Q: What does RPBE ΔSCF on r2SCAN+rVV10 geometries give for a C atom (bonded to 2 H, N and C; one of 2 alike) of intact adsorbed SiMe3(NEt2) on bare Mo(110) surface (adsorbed at an areal density of 0.89/nm²) (remark: not checked against measurements)?
A: The core-level C 1s binding-energy shift (relative to C bonded to 2 H, N and C in gaseous SiMe3(NEt2), after adding the adsorbate-free surface's work function) is -0.65 eV.

Task: estimate the harmonic transition-state theory on optB88-vdW//rev-vdW-DF2 result for the reaction Cu(dmap)2* → Cu(CH3N(CH3)CH2CH(CH2)O)(dmap)* + H* on Al-terminated θ-CuAl2(001) precovered with 1.1 dmap per nm² (1.83 nm² cell, dmap: 1-dimethylamino-2-propoxide) (remark: the same calculation in rev-vdW-DF2 missed its lab check on clean surfaces' barriers; the surface itself rearranges; may be too fast, as any rise to the separated fragments isn't counted).
Answer: log10 of the forward rate constant in s⁻¹ at 200 °C -4.4, log10 of the forward rate constant in s⁻¹ at 300 °C -1.4, log10 of the forward rate constant in s⁻¹ at 400 °C 0.8 and log10 of the unblocked reaction probability per gas-surface encounter at 300 °C (no blocking by the layer) 0.0

Q: What does B2GP-PLYP-D3(BJ)//ωB97X-D3(BJ) give for the gas-phase ion-pair formation e⁻ + SbMe2(NCO) → SbMe2⁺ + NCO⁻ + e⁻ (remark: not checked against measurements)?
A: The 0 K thermochemical limit for the reaction is 7.52 eV.

Task: estimate the r2SCAN+rVV10 result for ruthenium (0001) surface, bare before adsorption, with 1.3 × 10¹⁴ S atoms/cm² adsorbed (simulation cell with a 0.76 nm² cross-section parallel to the surface) (remark: this method missed its lab check on level shifts).
Answer: surface work function 5.13 eV and work function change relative to the unmodified surface 0.05 eV

Q: What does PBEsol at r2SCAN's lattice give for the Sn–Si complex (Sn_Hf–Si_Hf) in monoclinic hafnium dioxide in P2_1/c, monoclinic (q = 0, point group C1)?
A: The mean separation of the defect's silicon atom from 4 neighbouring oxygen atoms is 1.687 angstrom.

Q: What does r2SCAN+rVV10 give for Sn(NMe2)4 adsorbed on bare α-quartz SiO2(0001), closed by siloxane bridges (molecular adsorbate, areal density 0.70 nm⁻²) (remark: not checked against measurements)?
A: The adsorbate binding energy E_b (more negative = stronger binding) is -0.70 eV.

Q: What does r²SCAN give for the vacancy–N complex (V_O–N_O) in ordered Hf0.5Zr0.5O2 in Pc, monoclinic (polar orthorhombic phase, alternating Hf and Zr (001) planes, charge state -1, at the O site coordinated by 2 Hf (2.12–2.24 Å) and 2 Zr (2.15–2.26 Å) and the O site coordinated by 2 Hf (2.13–2.25 Å) and 2 Zr (2.13–2.26 Å)) (remark: such values missed their lab check)?
A: The O 1s XPS binding energy shift from the pristine host (initial-state approximation, one atom 3.7 Å away from the defect center) is -0.01 eV, the O 1s XPS binding energy shift from the pristine host (initial-state approximation, one atom 3.9 Å away from the defect center) is -0.13 eV, the O 1s XPS binding energy shift from the pristine host (initial-state approximation, one atom 4.9 Å away from the defect center) is -0.27 eV and the O 1s XPS binding energy shift from the pristine host (initial-state approximation, one atom 5.1 Å away from the defect center) is -0.25 eV.

Task: estimate the r2SCAN + Boltzmann transport with a constant mean free path result for La2Te5 in Cmcm, orthorhombic (r²SCAN meta-GGA geometry, axes labelled b, c, a from longest to shortest) (remark: this method missed its lab check; without dispersion, so weakly bound layers or chains may lie too far apart; the mean Hall coefficient's sign depends on the scattering that is assumed; may not be converged; so anisotropic that a polycrystal's value can lie far from the mean; numerically unsure, as it hardly conducts in one direction).
Answer: ordinary Hall coefficient for B ∥ a and ω_cτ ≪ 1 at 295 K (R_H < 0 for electrons) 27.4 ×10⁻¹⁰ m³/C, ordinary low-field Hall coefficient R_H for B ∥ b at 295 K (negative for electrons) 0.036 ×10⁻¹⁰ m³/C, ordinary part of the weak-field Hall coefficient at 295 K for H//c (R_H < 0 if electron-like) 17.1 ×10⁻¹⁰ m³/C and orientation-averaged normal Hall coefficient at 295 K (low field, negative for n-type conduction) 14.8 ×10⁻¹⁰ m³/C

Q: What does transition-state theory on rev-vdW-DF2 on r2SCAN+rVV10 geometries give for one CO2 molecule in phosphosilicate glass (PSG) with P:Si = 1:8 (Si32P4O74 model) (remark: not checked against measurements; the glass is a bond-switching model; may hold only below about 10^4 Pa; uncertain by an order of magnitude or more; a real film may be far more permeable; in some cells what the saddle joins is unconfirmed, or the barrier is only a lower bound for its path)?
A: The median log10 gas permeability over 5 cells (mol·m⁻¹·s⁻¹·Pa⁻¹, dilute limit, 25 °C) is -32.9.

Q: What does rev-vdW-DF2 give for the band of the Ge-Cl stretch of Cl bonded to Ge (one mode per cell) at the reacting site before the step Cl* + H* → HCl(g) (at neighbouring atoms of two dimers in one row (Ge-Cl and Ge-H)) on otherwise clean Si(001)-(2×1) surface (cell covering 2.4 square nanometres) (remark: not checked against measurements)?
A: The per-cell infrared absorption intensity for light polarized normal to the surface is 15 km/mol.

Q: What does transition-state theory on r2SCAN+rVV10 (no better than guessing on published processes) give for the initial uptake of bis(ethylcyclopentadienyl)ruthenium after the inhibitor N,N-dimethylaniline (100 Pa; a full layer wherever it stays) on bare Ru(0001) versus methylated amorphous SiO2 (a model of SiOCH), with 2.8 Si-CH3 and 1.4 OH per nm² (p_precursor = 10 Pa) (remark: this method missed its lab check on sticking probabilities; first steps on ideal surfaces, not a film's selectivity; one patch of a glass that a learned potential made; the slab may have a lower form; this approach missed its lab check on selectivity; uptake on Ru(0001) is rough; uptake on SiOCH may be too high)?
A: The decadic logarithm of the uptake rate ratio r(Ru(0001))/r(SiOCH) at 250 °C is 8.4 and the decadic logarithm of the uptake rate ratio r(Ru(0001))/r(SiOCH) at 350 °C is 6.2.

Q: What does PBEsol give for W_Ni at the Σ5 (310)[001] STGB of CsCl-type NiAl (1 solute atom per 0.78 nm²) (remark: not checked against measurements)?
A: The segregation energy at the most stable site, relative to a substitutional site in bulk NiAl (negative = favorable segregation) is -1.34 eV.

Q: What does PBEsol give for cleavage through a sheet of Mg on Co sites in the (0001) plane of Co in P63/mmc (4.78 Mg per nm² or 1 per 4 primitive cells of the plane, neutral cell, cut between atomic planes 1.98 Å apart) (remark: this method missed its lab check)?
A: The segregation energy per Mg atom from the bulk to the relaxed fracture surface (negative for an embrittler) is -1.53 eV and the relaxed (W_sep − W_sep,pure)/W_sep,pure is -23.1 %.

Q: What does rev-vdW-DF2 give for an adsorbed layer of atomic chlorine on TiSi2(131) (C54 phase, Si/Ti-terminated, cell axes a < b < c) (1.11 nm² of surface per periodic cell) (remark: the surface itself rearranges)?
A: The eΦ at an adsorbate coverage of 6.3 per nm² is 5.58 eV, the mean net charge per adsorbate from Bader analysis, coverage 6.3 per nm² is -0.62 e, the eΦ at an adsorbate coverage of 7.2 per nm² is 5.67 eV, the mean net charge per adsorbate from Bader analysis, coverage 7.2 per nm² is -0.62 e, the eΦ at an adsorbate coverage of 10.9 per nm² is 5.76 eV and the mean net charge per adsorbate from Bader analysis, coverage 10.9 per nm² is -0.61 e.

Q: What does PBEsol give for a Fe atom occupying an In lattice site (Fe_In) in ZnInGaO4 (IGZO) in R3m, rhombohedral (ordered host lattice, charge-neutral defect, N↑ − N↓ = 5)?
A: The Fe–O distance to the 3 nearest O neighbors is 2.04 angstrom, the Fe–O bond-stretching stiffness for each of the 3 O atoms closest to Fe is 1.9 eV/Å², the Fe–O distance (4th to 5th nearest O atoms) is 2.12 angstrom, the bond-stretching force constant k between Fe and its 4th through 5th closest O atoms is 0.3 eV/Å², the separation between iron and its 6th closest neighboring oxygen atom is 2.13 angstrom and the k_stretch(Fe–O) for the 6th nearest O is 0.3 eV/Å².

Task: estimate the r²SCAN result for a Si dangling bond (three C back bonds) near the interface of SiO2 with the polar faces of 4H-SiC (0.8 Å into the 4H-SiC from interface 1, the Si face, (0001), of 4H-SiC against SiO2, total charge -1, reaction: Si-H + H in a bond of the channel → bare Si + H2) (remark: one path at one site in one model; the bonds that change differ from those named; an end point may not be fully relaxed; the reactants have a lower arrangement; the same calculation in HSE06 missed its lab check).
Answer: energy of the initial state relative to the neutral dangling bond alone, H2 in the gas and an electron at the conduction edge of 4H-SiC 0.85 eV